* Mg$_4$Ta$_2$O$_9$(0001) covered by ZnSiO$_3$(100): r2SCAN+rVV10 work of separation per unit area 2.21 J/m², d$_{min}$ (film–substrate) 1.94 angstrom, interface dipole 1.55 eV
* HfMn gate on a-HfO$_2$: r2SCAN with HSE06 band edges (remark: a learned potential made the glass; doubtful) p-type barrier height 4.283 eV
* film of a-Zn$_{0.8}$La$_{0.2}$O$_{1.1}$ on MoSe$_2$ monolayer: dielectric-dependent PBE0 (remark: a learned potential made the glass; this method failed its lab check) calculated gate dielectric bandgap 3.637 eV
* GaSb(110) covered by PbTi$_3$O$_7$(100): r2SCAN+rVV10 work of separation per unit area 0.40 J/m², d$_{min}$ (film–substrate) 1.88 angstrom, interface dipole -1.07 eV
* P63/mmc VP(10-10) on Fm-3m Li3Sb(110): r2SCAN+rVV10 d$_{min}$ (film–substrate) 2.39 angstrom, interface dipole 1.35 eV
* NbAs$_2$(10-1) covered by Sn(101): r2SCAN+rVV10 work of separation per unit area 1.06 J/m², d$_{min}$ (film–substrate) 2.70 angstrom, ΔΦ (film relative to the substrate) -1.03 eV
* CaSe(100) covered by Mo$_2$N(001): r2SCAN+rVV10 d$_{min}$ (film–substrate) 2.47 angstrom, interface dipole 1.07 eV
* BaSrTi$_2$O$_6$(110) [perovskite (100)] covered by KI(100): r2SCAN+rVV10 work of separation per unit area 0.38 J/m², d$_{min}$ (film–substrate) 2.78 angstrom, interface dipole 0.17 eV